We ran DFT-PBEsol on SrZnGa in Imm2 and found that its average volume per atom is 23 Å^3/atom.

We ran rVV10 on NbS2 (niobium disulfide) in R-3m and found that its average volume per atom is 20 Å^3/atom.